Computed values

Within RPBE//rev-vdW-DF2, the reaction Rh(acac)(CO)2* → Rh(acac)(CO)* + CO* on Rh(211) precovered with 5.6 CH3 per nm² (1.78 nm² cell, acac: acetylacetonate) is found to have a transition-state energy referenced to the vapour-phase reactant of 1.24 eV and a transition-state energy relative to that on the clean surface, both referenced to the gas phase of 2.85 eV.

Within harmonic transition-state theory on RPBE//rev-vdW-DF2, Al(C2H5)3* + ZrCl4* → Al(C2H5)3Cl* + ZrCl3* over Al-terminated ZrAl3(110) in the D0_23 structure (remark: further bonds break past the saddle) is found to have a log10 k_fwd (s⁻¹ per site, unit coverages) at 200 °C of -1.9, a log10 k_fwd (s⁻¹ per site, unit coverages) at 300 °C of 0.8, a log10 k_fwd (s⁻¹ per site, unit coverages) at 400 °C of 2.6 and a log10 of the reverse reaction rate per site in s⁻¹ at unit coverages and 300 °C of 2.8.

Within PBEsol ΔSCF on r2SCAN+rVV10 geometries, a C atom (in C2H6Al; bonded to 3 H and Al; one of 2 alike) of the adsorbed product of the step O-H* + AlMe3 → O-AlMe2* + CH4 on hydroxylated (0001) surface of hexagonal La2O3 with 10.0 OH groups per nm² (surface coverage 0.83 nm⁻²) (remark: its lab check passed, but had no case like this; one of several forms of this termination; the surface is metastable, as it has a lower form; the product may have lower forms; a little less sure, as it converged slowly) is found to have an E_B(C 1s) (adsorbate-free surface E_vac = 0, calibrated to one experimental line) of 287.31 eV.

Within r2SCAN with HSE06 band edges, Si_P in ordered Ga0.75Al0.25P (P-43m) (ordered phase of the alloy, optimal growth conditions for incorporation, chemical potentials of 0 eV (Si) and -1.05 eV (P) relative to their elemental references) (remark: not checked against measurements) is found to have a formation energy E_f of the defect with charge -1 for a Fermi level at the top of the valence band of 1.85 eV and a formation energy (E_F = E_g/2) of 0.71 eV.

the aqueous oxidation of the Ge-Si bond of Ge(OSiH3)2(SiH3)-SiH3 (a cluster model of SiGe under its native oxide) by H2O2 (3 further explicit waters, etchant at 1 mol/L, multistep oxidation) was studied in ωB97M-V/SMD//B3LYP-D4 (remark: this method missed its lab check; ωB97M-V's barriers for Ge and SiGe are far above those from measured etch rates), where its largest free energy barrier at 25 °C measured from the reactants or any preceding minimum equals 84.9 kJ mol⁻¹, its decadic logarithm of the Eyring–Polanyi rate per bond in s⁻¹ at 25 °C with etchant at 1 mol dm⁻³ equals -2.1 and its dilute-limit log k at 25 °C (k = second-order Eyring rate constant per bond in M⁻¹ s⁻¹) equals -2.1.

An O atom (bonded to 2 In and 2 Zn; 3.54 Å from the defect) at an O vacancy (charge +2; the missing O was bonded to 1 Ga and 3 Zn; nearest metals Zn at 2.1 Å, Zn at 2.3 Å, Ga at 2.9 Å, Zn at 2.9 Å and Zn at 3.4 Å) in amorphous oxide with a metal composition of In:Ga:Zn = 1:1:2 was studied in r²SCAN (remark: not checked against measurements; a learned potential made the glass; without the cell's charged background, about 0.2 eV higher per unit of positive charge; with the core hole its sign may differ), where its O 1s BE shift (initial state only) vs. mean O BE of the defect-free film equals 0.06 eV and its initial-state O 1s core-level binding energy shift relative to the same atom in the defect-free structure equals 0.10 eV.

An N atom (in H3N2; bonded to 2 H and N, and to Al of the surface) of the adsorbed product of the step N2H4 → NHNH2* + H* (N2H4 dissociates at a bond to H) on adsorbate-free Al(111) (surface coverage 0.91 nm⁻²) was studied in RPBE ΔSCF on r2SCAN+rVV10 geometries (remark: its lab check passed, but had no case like this; the product may have lower forms), where its N 1s core-level binding energy relative to E_F (calibrated against one experimental peak) equals 400.97 eV.

The band of the skeletal bend at C bonded to three C and N (mixed with the rock of CH3 bonded to C; the 2nd highest in wavenumber of 3 such; one mode per cell) at the reacting site before the step O-H* + O-SiH2(NHtBu)* → (O)2SiH2* + tBuNH2 (earlier: SiH2(NHtBu)2 binds at O-H and loses NHtBu as tBuNH2) on amorphous InGaZnO4 with 6.9 OH per nm² (1.2 nm² cell) was studied in GGA-PBEsol (remark: not checked against measurements; one small patch, and a learned potential made the glass; rough, from few k-points), where its I_IR per cell (in-plane, x + y) equals 7.2 km/mol.

zinc(II) oxide (P6_3mc) (wurtzite phase, (0001) biaxial tension, equal in-plane strains, zero stress normal to the plane) was studied in GGA-PBEsol, where its average in-plane true stress at 0.8% biaxial strain equals 1.70 GPa, its average in-plane true stress at 2% biaxial strain equals 4.17 GPa, its average in-plane true stress at 4% biaxial strain equals 7.80 GPa, its average in-plane true stress at 5% biaxial strain equals 9.21 GPa, its average in-plane true stress at 6% biaxial strain equals 10.2 GPa and its average in-plane true stress at 6.5% biaxial strain equals 10.3 GPa.

Within r2SCAN+rVV10 + harmonic transition-state theory on rescaled r2SCAN geometries and vibrations, nitrogen interstitial migration in tantalum hemicarbide (P-3m1) (along the fastest diffusion direction, in the (001) plane) (remark: not checked against measurements; one saddle of the network is mostly a move of host atoms, with an assumed prefactor) is found to have a common logarithm of the diffusion constant in m² s⁻¹ at 100 °C of -41.2, a common logarithm of the diffusion constant in m² s⁻¹ at 400 °C of -25.5, a common logarithm of the diffusion constant in m² s⁻¹ at 800 °C of -18.3, an effective activation energy of diffusivity, −k_B d(ln D)/d(1/T), at 400 °C of 2.60 eV and a log10 of the diffusion pre-exponential factor D_0 (m²/s) at 400 °C of -6.1.

Gd_C in 4H-silicon carbide (off-center Gd_C at the k site of the 4H polytype, q = +2, 1 unpaired electron, 1×10²⁰ defects cm⁻³, without phonon-carrier scattering, isotropic average) was studied in PBEsol (partly with r2SCAN force constants) + T-matrix and Boltzmann transport (remark: the same calculation in r2SCAN missed its lab check on dopants that give free carriers; leaves out scattering by the defect's spin or reorientation; may not be converged in the phonon mesh; from a small supercell, whose images affect the defect strongly; rough, as its distortion may be an artifact of one k-point), where its phonon thermal conductivity at 300 K with the defect's mass mismatch but unchanged force constants equals 133 W m-1 K-1.

An O atom (bonded to 3 In at 2.10 to 2.16 Å) in amorphous In-Ga-O with In:Ga = 1:2 (non-defective cell, melt-quench realization 5) was studied in LAK on r2SCAN geometries (remark: such values missed their lab check; a learned potential made the glass), where its C_Q(¹⁷O) equals 4.84 MHz.

Within optB88-vdW on rev-vdW-DF2 geometries, an ordered monolayer of the carboxylic acid C19H38O2 (R-COOH → RCOO* + ½ H2, R = octadecyl) on bare Nb(110) substrate (remark: not checked against measurements; a small difference, which magnifies errors; at one density or more, a carboxylate has bent over, and binds through its carbon too) is found to have a differential reaction energy per molecule from 3.72 to 4.34 molecules/nm² (negative = favorable) of -4.1 eV and a differential reaction energy per molecule from 4.34 to 5.21 molecules/nm² (negative = favorable) of -4.3 eV.

Within CCSD(T)//ωB97X-D3(BJ), the gas-phase conversion of TiBr4 to Ti(CH3S)Br3 via protonolysis by CH3SH with release of HBr (remark: the same calculation in ωB97M-V missed its lab check on activation energies; its basis overbinds saddles with such heavy atoms, so the barrier is probably too low) is found to have a singlet TS enthalpy relative to isolated reactants (T = 298 K) of 78.2 kJ mol⁻¹.

Within ωB97M-V/SMD//B3LYP-D4 with no outer waters, the aqueous conversion of [Ru(C6H4O2)2(OH)(H2O)]²⁻ (octahedral, doublet, ligand bound by 4 phenolic O) to [Ru(C6H4O2)2(OH)]²⁻ (square pyramidal, quartet, ligand bound by 4 phenolic O) (balanced by liquid water; ligand, in any protonation state: catecholate) (remark: not checked against measurements) is found to have a change in standard Gibbs free energy at 25 °C of 65.1 kJ mol⁻¹.

a bilayer of H-MoSeTe (Se-Mo-Te from the bottom) midway between AbA BcB and AbA CaC stacking (stacking sequence read from the bottom up, capital letters denote anions) was studied in optB86b-vdW (remark: not checked against measurements; sensitive to the choice of valence shells), where its total energy relative to the AbA BcB configuration equals 23.52 meV per unit cell and its vertical separation between the closest atomic planes of neighboring layers equals 3.421 Å.

The band of the bend of OH bonded to Ru and Si (one mode per cell) at the reacting site before the step O-Ru(EtCp)* + N2H4 → O-Ru(NHNH2)* + EtCpH (earlier: Ru(EtCp)(dmpd) binds at O-H and loses dmpd as Hdmpd; dmpd = 2,4-dimethylpentadienyl) on (101)-oriented alpha-cristobalite SiO2 with 4.9 Q3 Si-OH surface sites per nm² (simulation cell of 1.6 nm²) was studied in GGA-PBEsol (remark: not checked against measurements; another conformer than in r2SCAN+rVV10), where its infrared band strength per cell for out-of-plane polarisation equals 89 km/mol.

Within RPBE, one Ni adatom on O/Mo(110) (θ_O = 0.5 ML, 2×1 order, O in threefold hollows) (reactive adsorption included) (remark: the same calculation in r2SCAN+rVV10 missed its lab check; it reacts with the surface, and a lower structure may well be missing) is found to have an energy gain on adsorption of an isolated atom, E(slab) + E(free atom) − E(adatom/slab) of 3.16 eV.

Tellurium impurity on a germanium site at a pure-edge Lomer dislocation in germanium (Fd-3m) (Burgers vector 1/2⟨110⟩, line along ⟨110⟩, glide plane (001), core structure: 5/7 ring, one defect per 16.1 Å of line) was studied in r²SCAN (remark: this method missed its lab check in Si; the crystal between the cell's cores is strongly sheared), where its E_b to the dislocation (q = +1, E_b > 0 attractive) equals 1.11 eV.

Within HSE06 (relaxed in HSE06), the O-site Cl dopant in amorphous InGaZnO (In/Ga/Zn = 1/4/1) (averaged over sites) (remark: a learned potential made the glass; not checked against measurements; a lower hop is often missed; one hop doesn't show how mobile it is) is found to have a lowest energy barrier for one Cl jump between sites at charge state +1 of 1.78 eV.

The reaction Si-O + HBr → Si-Br + H-O of one molecule with one Si-O bond in amorphous Hf2Si2O5N2 (at one 1.59 Å bond picked as typical, with the attacked Si bonded to 4 O, and the leaving O to 1 Si and 1 Hf at an angle of 129° to the bond, before the molecule comes) was studied in r2SCAN+rVV10 (remark: a learned potential made the glass), where its attacked-Si Bader charge equals 3.24 e and its net Bader charge on the departing O equals -1.50 e.

a single W adatom at a close-packed step of Pt(100) was studied in GGA-PBEsol (remark: the same calculation in r2SCAN+rVV10 missed its lab check on metal adatoms; the adatom is metastable, as it's lower once it enters or rearranges the surface), where its adsorption energy of the adatom attached to the step from the lower terrace, free-atom reference (negative = bound) equals -8.793 eV.

Ca on Ga's site next to Mn on Ga's site in wurtzite GaN (P63mc) (charge -1, spin 2, about Cs symmetry, nucleus: Ca with 4 N at 2.22 to 2.26 Å, part of the defect, 3.15 Å from the atom with the most spin) was studied in r2SCAN on HSE06 geometries (remark: the isotropic part lacks core polarization), where its isotropic ⁴³Ca hyperfine coupling a equals -0.04 MHz and its anisotropic ⁴³Ca hyperfine constant b (A∥ = a + 2b) equals -0.15 MHz.

Within LAK on r2SCAN geometries, an O atom (bonded to 2 Ga and 1 Zn; 3.99 Å from the defect) at interstitial H (charge -1; as a hydroxyl; nearest metals Ga at 2.5 Å, Zn at 2.6 Å, Zn at 2.8 Å, Zn at 2.8 Å and Ga at 3.1 Å) in amorphous Ga-Zn-O with Ga:Zn = 1:1 (remark: such values missed their lab check; a learned potential made the glass; metals trap two of the electrons; includes a lasting rearrangement of the glass) is found to have a C_Q(¹⁷O) of 4.27 MHz.